Computed values

DFT-PBEsol gives V3Cr2B6 in No. 65 a formation energy of -0.8 eV/atom.